{"formula": "Ca₄Zn", "sg": "I4/m", "xc": "DFT-r2SCAN", "remark": "without LO-TO splitting", "top optical phonon [cm⁻¹]": 175}
{"formula": "NaAu3HfTe4", "sg": "P-43m", "xc": "SevenNet-l3i5 (machine-learned potential)", "remark": "without LO-TO splitting", "top optical phonon [cm⁻¹]": 185}
{"formula": "MgFePt₂", "sg": "P4/mmm", "case": "(001) in-plane biaxial strain of -0.5%", "xc": "rVV10", "remark": "without LO-TO splitting", "top optical phonon [cm⁻¹]": 292}
{"formula": "GeSc₂Te₄", "sg": "R3̄m", "case": "(0001) in-plane biaxial strain of +1%", "xc": "DFT (LDA)", "remark": "without LO-TO splitting", "top optical phonon [cm⁻¹]": 247}
{"formula": "Pd₅Ag", "sg": "P4/mmm", "xc": "DFT-r2SCAN", "remark": "without LO-TO splitting", "top optical phonon [cm⁻¹]": 211}
{"formula": "Cu₂TlGaS₄", "sg": "I4̄", "xc": "DFT-r2SCAN", "remark": "without LO-TO splitting", "top optical phonon [cm⁻¹]": 323}
{"formula": "Bi₂S₂Se", "sg": "Immm", "xc": "vdW-DF3-opt2", "remark": "without LO-TO splitting", "top optical phonon [cm⁻¹]": 209}
{"formula": "Sr₆SiGeO₂", "sg": "Imm2", "xc": "PET-OMAD-S (machine-learned potential)", "remark": "without LO-TO splitting", "top optical phonon [cm⁻¹]": 353}
{"formula": "GaS", "sg": "C2/m", "measured": "GaS (β, P63/mmc): highest zone-centre phonon 360.7 cm⁻¹ (293 K, A1g, Raman-active modes, Raman scattering)", "xc": "rVV10", "remark": "without LO-TO splitting", "top optical phonon [cm⁻¹]": 350}
{"formula": "LaY₂LuO₆", "sg": "P3m1", "xc": "DFT-PBEsol", "remark": "without LO-TO splitting", "top optical phonon [cm⁻¹]": 547}
{"formula": "Mn₂SnSe₄", "sg": "P2/m", "xc": "DFT-PBEsol", "remark": "doubtful: it relaxed to a cell whose proportions differ from the given one's by over 8%; without LO-TO splitting", "top optical phonon [cm⁻¹]": 224}
{"formula": "Mn2InC2", "sg": "Cmmm", "xc": "DFT-r2SCAN", "remark": "not the ground state; doubtful; without LO-TO splitting", "top optical phonon [cm⁻¹]": 1013}
{"formula": "Al₄NAs₃", "sg": "Pmm2", "case": "constrained to the Ga₄NAs₃ lattice", "xc": "DFT-PBEsol", "remark": "without LO-TO splitting", "top optical phonon [cm⁻¹]": 607}
{"formula": "Sn₃Si₆C", "sg": "Imm2", "xc": "DFT-PBEsol", "remark": "without LO-TO splitting", "top optical phonon [cm⁻¹]": 485}
{"formula": "CuCdZn₅Se₇", "sg": "R3m", "xc": "PET-OMat-S (machine-learned potential)", "remark": "without LO-TO splitting", "top optical phonon [cm⁻¹]": 229}
{"formula": "LaAuAl₆", "sg": "P4/mmm", "xc": "PET-OMAD-S (machine-learned potential)", "remark": "without LO-TO splitting", "top optical phonon [cm⁻¹]": 406}
{"formula": "CsRbLi4Cl6", "sg": "C2/m", "xc": "DFT-r2SCAN", "remark": "without LO-TO splitting", "top optical phonon [cm⁻¹]": 364}
{"formula": "YCuOSe", "sg": "P4/nmm", "case": "under 7.5 GPa", "xc": "DFT-r2SCAN", "remark": "without LO-TO splitting", "top optical phonon [cm⁻¹]": 560}
{"formula": "MgGa2SiN4", "sg": "I-42m", "case": "+3% biaxial strain in the (001) plane", "xc": "DFT-PBEsol", "remark": "without LO-TO splitting", "top optical phonon [cm⁻¹]": 788}
{"formula": "Nb3VSn2", "sg": "Amm2", "case": "on the lattice of HfNb3Sn2", "xc": "DFT-r2SCAN", "remark": "without LO-TO splitting", "top optical phonon [cm⁻¹]": 205}
{"formula": "Ta₅NbC₃", "sg": "P3m1", "xc": "DFT-PBEsol", "remark": "without LO-TO splitting", "top optical phonon [cm⁻¹]": 665}
{"formula": "MgLa₂", "sg": "Cmcm", "case": "under biaxial strain of +1% in the (001) plane, other dimensions fixed", "xc": "DFT-PBEsol", "remark": "without LO-TO splitting", "top optical phonon [cm⁻¹]": 190}
{"formula": "Ca₆ZrSe₈", "sg": "Fm3̄m", "case": "(001) in-plane biaxial strain of -2.25%", "xc": "PET-MAD-S 1.6 (machine-learned potential)", "remark": "without LO-TO splitting", "top optical phonon [cm⁻¹]": 280}
{"formula": "CaSrSb", "sg": "I4/mmm", "xc": "optB88-vdW", "remark": "without LO-TO splitting", "top optical phonon [cm⁻¹]": 178}
{"formula": "MgTe", "sg": "R3̄m", "xc": "r²SCAN+D3(BJ)", "remark": "without LO-TO splitting", "top optical phonon [cm⁻¹]": 260}
{"formula": "In₄Bi", "sg": "P3̄m1", "xc": "DFT-PBEsol", "remark": "without LO-TO splitting", "top optical phonon [cm⁻¹]": 118}
{"formula": "Na₂YBiTe₃Se", "sg": "Pm", "xc": "DFT-PBEsol", "remark": "without LO-TO splitting", "top optical phonon [cm⁻¹]": 179}
{"formula": "Sc₄Ru", "sg": "I4/m", "xc": "DFT-PBEsol", "remark": "without LO-TO splitting", "top optical phonon [cm⁻¹]": 265}
{"formula": "Ba2MgCl6", "sg": "P-62m", "xc": "DFT-r2SCAN", "remark": "without LO-TO splitting", "top optical phonon [cm⁻¹]": 256}
{"formula": "InGa₂Al₃As₆", "sg": "P3m1", "case": "(0001) in-plane biaxial strain of +4.5%", "xc": "GFN1-xTB (tight binding)", "remark": "without LO-TO splitting", "top optical phonon [cm⁻¹]": 337}
{"formula": "HfPdCu₄", "sg": "F4̄3m", "xc": "MACE-MPA-0 (machine-learned potential)", "remark": "without LO-TO splitting", "top optical phonon [cm⁻¹]": 300}
{"formula": "Cs2LiMoF6", "sg": "Fm-3m", "xc": "DFT-HSE06", "remark": "without LO-TO splitting", "top optical phonon [cm⁻¹]": 486}